DFT results

Calculations on KCd2MnBr8 [P-1] with r2SCAN+U+rVV10 shifted to the HSE06 gap yield an absorption coefficient at 589 nm from direct transitions of 13 per μm.
Calculations on CsHgNpTe3 [Cmcm] with r2SCAN+rVV10 shifted to the HSE06 gap yield an absorption coefficient at 589 nm from direct transitions of 9.1 per μm.